DFT-PBE run on Y₂In₂AlN₅ (space group Imm2) (remark: doubtful) finished: direction-averaged hole mass m_h (harmonic mean) = 0.559 m0
SCAN run on FeCoZnSi (space group F-43m), at 6 GPa finished: D(E_F) = 0.537 states/eV per atom, mean magnitude of the group velocity on the Fermi surface = 3.750 10⁵ m/s, degree of spin polarisation around E_F = -55.54 %, largest single-site spin moment (m_max) = 2.678 μB
DFT-PBEsol run on SrCaRu₂O₆ (space group I-42m) (remark: doubtful) finished: largest single-site spin moment (m_max) = 1.101 μB
GW (G0W0@LDA) run on GaAlN2 (space group P3m1) finished: theoretical energy gap = 4.4 eV
DFT-PBEsol run on SnGeSi₂O₈ (space group Imm2), (001)-plane biaxial strain: +2% finished: first-shell O bond distance (max.) = 2.049 angstrom, (001) out-of-plane strain = -1.050 %
MACE-MPA-0 (machine-learned potential) run on Ga2AlPAs2 (space group P3m1) finished: formation energy from the elements = -0.4 eV per atom
RPBE run on ordered Bi₂Se₁.₅S₁.₅, two-dimensional (2D) nanosheet finished: theoretical smallest direct gap = 1.248 eV
DFT (LDA) run on ordered Ge₀.₂Si₀.₈ (space group C2/m), uniaxial ε_[010] = +3%, ε_⊥ = 0 finished: theoretical smallest direct gap = 0.954 eV
RPBE run on BaZrSb₆ (space group C2/m), (001)-plane biaxial strain: +1.2% (remark: doubtful) finished: density of states within about 0.2 eV of the Fermi energy = 0.270 states/eV per atom
DFT-r2SCAN run on β-silicon nitride (space group P6₃/m), -0.5% [0001] uniaxial strain finished: total energy per atom referenced to zero strain = 0.460 meV/atom, axial stress under uniaxial loading (tensile positive) = -2.702 GPa
PBEsol+U run on Sr₂WMoO₆ (space group Fm-3m) finished: density of states within about 0.2 eV of the Fermi energy = 0.166 states/eV per atom, degree of spin polarisation around E_F = -99.98 %, largest single-site spin moment (m_max) = 2.221 μB
DFT-PBE run on ordered SnSe₀.₇₅S₀.₂₅ (space group Pm-3m) finished: formation energy from the elements = -0.4 eV per atom